Computed values

MeC(NMe)2* + CH3CH2OH* → MeC(NMe)(NHMe)* + CH3CH2O* on Cu(111), HMe-amd: N,N'-dimethylacetamidine, Me-amd: N,N'-dimethylacetamidinate by harmonic transition-state theory on optB88-vdW//rev-vdW-DF2 (remark: the same calculation in rev-vdW-DF2 missed its lab check on barriers) => 200 °C forward rate constant per site at unit coverages, log10(k/s⁻¹) 12.3, 300 °C forward rate constant per site at unit coverages, log10(k/s⁻¹) 12.1, 400 °C forward rate constant per site at unit coverages, log10(k/s⁻¹) 11.9, log10 kb (s⁻¹ per site, unit coverages) at 300 °C 11.8